Computed values

Sn₂Ge₂S₄TeSe₃, 2D sheet, +0.8% in-plane biaxial strain by LDA (remark: doubtful) -> E_vac − EF 5.85 eV